Simulation summary

Crystal  Symmetry  System  Functional  Remark  E_ads per F atom (vs. ½ F₂, negative = exothermic, ZPE excluded) [eV]
Os  #194  freestanding (0001) thin film (t = 0.65 nm), thickness: 3 atomic layers, adsorbate: F (ordered, top side only), coverage: 7.7 atoms/nm²  RPBE on rescaled r²SCAN geometries  not checked against measurements  -2.67
Ru  #194  freestanding (101̄0) thin film (t = 1.17 nm), 10-layer slab, Ru-terminated on both sides with an as-cut outer interlayer spacing of 0.78 Å, ordered F adlayer on the top surface at 8.7 atoms/nm²  RPBE on rescaled r²SCAN geometries  not checked against measurements  -2.81
TaN  P-6m2  free-standing 1.3 nm thick (0001) film, 9 atomic layers, both faces Ta-terminated, with 6.7 F atoms/nm² adsorbed in an ordered layer on the top face  RPBE on rescaled r²SCAN geometries  not checked against measurements  -4.50
WSi₂  #139  freestanding (110) thin film (t = 1.14 nm), thickness: 5 atomic layers, adsorbate: F (ordered, top side only), coverage: 5.6 atoms/nm²  PBEsol on rescaled r²SCAN geometries  not checked against measurements  -3.67